Calculated properties

r2SCAN+rVV10 gives a full inhibitor layer of butanal (bound by butanal → C4H7O* + ½ H2) on clean Pt(111) (supercell area 1.67 nm², surface density 5.4 molecules per nm²) a mean d(C-Pt) of the bonds to the surface of 1.96 Å, a mean d(O-Pt) of the bonds to the surface of 2.26 Å, a Bader charge of the largest adsorbed moiety of a molecule, averaged over the molecules of -0.07 e and a Δμ per cell vs. the uninhibited surface (positive for positive end outward) of 1.63 e Å.